crystal; case; theory; remark; highest occupied level of the slab (before the step, relative to vacuum) [eV]; lowest unoccupied level of the slab (before the step, relative to vacuum) [eV]
a-SiO2 slab with a surface OH concentration of 4.1 per nm²; "reaction O-H* + O-La(OH)2* → (O)2La(OH)* + H2O (condensation; following O-H* + LaCp3 → O-La(C5H5)2* + CpH and then O-La(C5H5)2* + H2O → O-La(C5H5)(OH)* + CpH and then O-La(C5H5)(OH)* + H2O → O-La(OH)2* + CpH; the grafted La is bonded to two O and three OH of the surface), A_cell = 1.45 nm²"; r2SCAN+rVV10; "one patch of a glass that a learned potential made; the initial surface has a lower form"; -7.19; -1.73